DFT results

SiGe (space group P$\bar{6}$m2), -2% uniaxial strain along [11-20] / PET-OMat-S (machine-learned potential) / V/N: 21.7 Å³ per atom
Hf$_3$TiO$_8$ (space group I$\bar{4}$2m), +1.2% uniaxial strain along [110] / r²SCAN / V/N: 10.8 Å³ per atom